Simulation summary

compound, symmetry, measured, theory, static permittivity
BaEr₂ZnO₅, Pnma, "static permittivity = 16.3 (ceramic, at 9.9 GHz)", GGA-PBE, 22